- B2 TiCo [Pm-3m, #221]: r2SCAN+SOC magnetization M 0.4 μ_B/atom
- SrAgAl6 [P4/mmm, #123]: HISS+SOC mean density of states in a window of roughly ±0.2 eV centred on EF 0.240 states/eV per atom
- WC-type MoP: MS2 mean density of states in a window of roughly ±0.2 eV centred on EF 0.387 states/eV per atom, mean magnitude of the group velocity on the Fermi surface 6.204 10⁵ m/s
- AgHg2BSe4 [I-4, #82]: MACE-MPA-0 (machine-learned potential) minimum optical phonon frequency ω_min at the Γ point (imaginary modes negative) 24.13 1/cm
- ordered CdS0.5Se0.5 [R3m, #160], -3% biaxial strain parallel to (0001): MS1 volume 26 Å³ per atom
- Cd2Mg4S3Se3 [P3m1]: PET-MAD-S 1.6 (machine-learned potential) compression modulus 53 GPa
- ordered In0.25Ga0.75P0.25Sb0.75 [R3m, #160]: PET-OMat-S (machine-learned potential) Voigt–Reuss–Hill shear modulus 26.80 GPa, Hill-averaged Young's modulus 67.51 GPa, c11 86.72 GPa, c12 30.13 GPa, c13 23.36 GPa, c33 93.49 GPa
- BaSrBiAsO6 [R3, #146]: HSE06 hybrid DFT (remark: without LO-TO splitting) ω_max(Γ) 713 1/cm
- TaV3 [Fm-3m]: r2SCAN meta-GGA calculated bandgap energy 0.0 eV
- delta-AuSn, +1% uniaxial deformation along [11-20]: DFT (PBEsol) mean density of states in a window of roughly ±0.2 eV centred on EF 0.323 states/eV per atom, mean magnitude of the group velocity on the Fermi surface 11.35 10⁵ m/s, direction-averaged Drude plasma frequency 7.356 eV, orientationally averaged ρλ figure of merit 10.91 10⁻¹⁶ Ω m²
- V4Au [I4/m]: HSE06 hybrid DFT minimum optical phonon frequency ω_min at the Γ point (imaginary modes negative) 143.5 1/cm
- TiSi2Se6 [P-31m]: MACE-MPA-0 (machine-learned potential) E_f -0.4 eV per atom
- Ag5Cu [P-3m1, #164]: DFT (PBEsol) (remark: without LO-TO splitting) ω_max(Γ) 211 1/cm
- ordered Ga0.6Al0.4P0.2As0.8 [R3m, #160], -0.8% uniaxial deformation along [11-20]: DFT (PBEsol) (remark: without LO-TO splitting) ω_max(Γ) 378 1/cm
- InGa3Al2P6 [C222, #21]: optB88-vdW calculated bandgap energy 1.6 eV
- Ag3LuBr6 [R3, #146], cell parameters taken from Na3LuBr6: DFT (PBEsol) (remark: without LO-TO splitting) ω_max(Γ) 161 1/cm
- ScInSe2 [R-3m]: r2SCAN meta-GGA E_f -1.4 eV per atom
- ordered Cs0.5Rb0.5K0.5Na0.5S [Pmm2, #25]: MACE-MPA-0+D3(BJ) (machine-learned potential) enthalpy of mixing ΔH_mix from the P4mm end members CsRbNa2S2 and CsRbK2S2 25.67 meV atom⁻¹
- NaMgHgSb [F-43m, #216]: HSEsol calculated minimum direct energy gap 0.702 eV
- ordered Ti0.25Zr0.75 [Pm-3m, #221]: r2SCAN meta-GGA volume 22 Å³ per atom
- Ir2Ru [Immm, #71]: r2SCAN meta-GGA (remark: without LO-TO splitting) ω_max(Γ) 165 1/cm
- Li2CrOF5 [Cm, #8]: TM maximum spin magnetic moment on a single atom 1.041 Bohr magnetons
- Hf3PbO8 [P-43m]: r2SCAN meta-GGA minimum optical phonon frequency ω_min at the Γ point (imaginary modes negative) -66.22 1/cm, mean clamped-ion dielectric constant 5.273, directionally averaged long-wavelength refractive index 2.296, birefringence (ne − no) 0.000
- Zn2ScSn [P4/mmm, #123]: PET-OMat-S (machine-learned potential) c44 35.77 GPa, Poisson's ratio from the Hill-averaged bulk and shear moduli 0.255, polycrystalline longitudinal sound velocity 4.227 km/s, transverse sound velocity vt of the polycrystalline aggregate 2.424 km/s, elastic-constant Debye temperature TD 301.7 K